{"formula": "In3PAsSb", "sg": "P3m1", "xc": "DFT (PBEsol)", "compression modulus [GPa]": 53}
{"formula": "hafnium ruthenium nickel silicide HfRuNiSi2", "sg": "Cccm, no. 66", "xc": "SevenNet-l3i5 (machine-learned potential)", "compression modulus [GPa]": 178}